| formula | case | functional | remark | ΔE_seg, most stable site, referenced to the like site in bulk RuAl (negative for binding) [eV] |
|---|---|---|---|---|
| CsCl-type RuAl Σ9 (221)[1-10] symmetric tilt grain boundary with interstitial O | areal solute density 1.25 atoms/nm² | PBEsol | not checked against measurements | -1.31 |